Simulation summary

gaseous LaH(NEtMe)2, name: bis(ethylmethylamido)hydridolanthanum; ωB97M-V without VV10//ωB97X-D3(BJ) (remark: not checked against measurements); α_iso (static, electronic) 22.7 Å^3
gaseous Pt(OH)(acac), name: (acetylacetonato)(hydroxo)platinum; ωB97M-V without VV10//ωB97X-D3(BJ) (remark: not checked against measurements); α_iso (static, electronic) 17.0 Å^3
gaseous Fe(dmbd)(CO)3, name: tricarbonyl(2,3-dimethylbutadiene)iron; ωB97M-V without VV10//ωB97X-D3(BJ) (remark: not checked against measurements); α_iso (static, electronic) 20.9 Å^3
gaseous BMe2(dmp), name: (3-dimethylaminopropyl)dimethylborane; ωB97M-V without VV10//ωB97X-D3(BJ) (remark: not checked against measurements); α_iso (static, electronic) 16.1 Å^3